Simulation summary

Formula & System & Method & Remark & Result \\
\hline
hydrogen interstitial near the heterointerface of an amorphous Al$_2$O$_3$ film on amorphous InGa$_3$Zn$_2$O$_8$ & 3.0 Å inside a-InGa$_3$Zn$_2$O$_8$ from interface 2, coordinated by 1 O (q = +1) or by 1 Ga and 1 In (q = -1) & r2SCAN & one site in one model; one charge is only metastable; not converged with the cell's size; its depth differs with its charge; the same calculation in HSE06 missed its lab check & +1/-1 CTL referenced to the VBM of amorphous InGa$_3$Zn$_2$O$_8$ 2.81 eV \\
V_O + N near the interface of a-HfO$_2$ on a-InGa$_3$Zn$_2$O$_8$ & d$_{int}$ = 0.2 Å (in a-HfO$_2$, from interface #1) & TASK & one site in one model; the glass itself may hold the carrier; the passivant doesn't stay bonded at the defect; includes a wider rearrangement of the stack; the same calculation in HSE06 missed its lab check & +4/+3 CTL referenced to the VBM of amorphous InGa$_3$Zn$_2$O$_8$ 0.98 eV \\